## β-N₄Si₃, P interstitial (Pᵢ), charge +2, 1 unpaired electron, no free-carrier scattering, 1e20 defects/cm³, averaged over directions
HSE06 (partly with r2SCAN force constants) + T-matrix and Boltzmann transport results
remark: the same calculation in r2SCAN missed its lab check on dopants that give free carriers; the defect's scattering is probably a little low; leaves out scattering by the defect's spin or reorientation; this method makes the pure crystal's conductivity far too high
increase in thermal resistivity at 300 K: 4.9 m K/kW